Computed values

We ran r²SCAN on SrScO2 [Pmn21] (remark: the magnetic order is undecided) and found that its maximum magnetic moment on an individual atom is 0.07 μB, its μ0M is 0.00 T and its magnitude of the spin polarisation of the Fermi-level density of states is 0.00 %.